First-principles data

formula & symmetry & system & observed & functional & conduction band minimum below the vacuum level [eV] \\
\hline
PaCl5 & C2/c & (010) surface, ending in Cl over 2 Cl, from the bulk band edges & - & HSE06 & 5.13 \\
triclinic Sc$_2$Te$_5$O$_{13}$ & P$\bar{1}$ & (001)-oriented surface, Te (out of TeO) termination above O (out of TeO) and O, from the bulk band edges & - & HSE06 & 1.82 \\
rock salt barium monoselenide & Fm$\bar{3}$m & (210)-oriented surface, half a plane of BaSe termination above BaSe, from the bulk band edges & BaSe (cubic, Fm-3m): electron affinity 0.95 eV (298 K) & HSE06 & 2.08 \\
orthorhombic ordered Cs$_{0.75}$Na$_{0.25}$Pb & Cmcm & (010)-oriented surface, Cs termination above 2 Pb, from the bulk band edges & - & r2SCAN & 1.35 \\
monoclinic Bi$_3$AsSe$_3$ & P2$_1$/m & (10$\bar{1}$)-oriented surface, Se termination above Se and Bi, from the bulk band edges & - & HSE06 & 4.83 \\
tetragonal Y$_4$Si$_2$O$_7$S$_3$ & I4$_1$/amd & (101)-oriented surface, half a plane of S termination above Si, from the bulk band edges & - & HSE06 & 2.61 \\
TeSe2 & C2 & (100) surface, ending in Se over Te, from the bulk band edges & - & r²SCAN+rVV10 & 4.40 \\
triclinic ordered Ba$_2$SiTe$_{2.5}$Se$_{1.5}$ & P1 & (001)-oriented surface, Ba termination above Te, from the bulk band edges & - & r²SCAN+rVV10 & 2.20 \\
monoclinic Ca$_3$MnFe$_2$O$_8$ & P2$_1$ & (100)-oriented surface, 2 O termination above O, from the bulk band edges & - & r²SCAN+U & 4.25 \\
monoclinic Ca$_2$ScMoO$_6$ & P2$_1$/c & (010)-oriented surface, O termination above O and Ca, from the bulk band edges & - & r²SCAN+U & 4.05 \\
orthorhombic Ca$_2$PO$_3$N & Pnma & (001)-oriented surface, Ca termination above 2 O, from the bulk band edges & - & r2SCAN & -0.79 \\
Ba2Bi2O2S3 & C2/m & (010) surface, ending in Ba2Bi2O2S3 over Ba2Bi2O2S3, from the bulk band edges & - & r²SCAN+rVV10 & 2.54 \\
orthorhombic barium metatantalate & Pmma & (001)-oriented surface, 2 O termination above Ta$_2$O$_2$, from the bulk band edges & - & r2SCAN & 3.62 \\
triclinic TeSO$_5$ & P$\bar{1}$ & (010)-oriented surface, half a plane of O termination above half a plane of O, half a plane of O and O, from the bulk band edges & - & r²SCAN+rVV10 & 4.59 \\
Bi4Nb2O11 & P-1 & (010) surface, ending in BiO over O, from the bulk band edges & - & HSE06 & 2.72 \\
rhombohedral Ca$_4$MgTe$_5$ & R$\bar{3}$m & (0001)-oriented surface, half a plane of Mg termination above Te, from the bulk band edges & - & HSE06 & 2.65 \\
monoclinic Ba$_2$Cu$_3$VS$_6$ & C2/c & (001)-oriented surface, Cu termination above S, from the bulk band edges & - & r2SCAN & 3.66 \\
rhombohedral ordered Ca$_2$Ge$_{0.5}$Si$_{0.5}$ & R$\bar{3}$m & (01$\bar{1}$5)-oriented surface, Ca termination above Si, from the bulk band edges & - & r2SCAN & 2.72 \\
Zn2WO4 & C2/c & (24-1) surface, ending in half a plane of O over Zn, ZnWO2, half a plane of O and 2 O, from the bulk band edges & - & HSE06 & 4.02 \\
NaAl5Ti2O12 & Pbam & (010) surface, ending in half a plane of NaAl over O, from the bulk band edges & - & HSE06 & 2.40 \\
orthorhombic stannous sulfide & Cmcm & (010)-oriented surface, Sn termination above S, from the bulk band edges & SnS (Pnma): electron affinity 3.65 eV (single crystal, 300 K, XPS and IPES) & HSE06 & 3.75 \\
Ag2CdGeTe4 & I-4 & (112) surface, ending in 3 Te over Ag2CdGe, from the bulk band edges & - & r²SCAN+rVV10 & 4.99 \\
Mn2GeO4 & Pbam & (101) surface, ending in O over O, from the bulk band edges & - & HSE06 & 2.85 \\
SrAg2GeF8 & P2/m & (001) surface, ending in F over 2 Ag, from the bulk band edges & - & HSE06 & 2.47 \\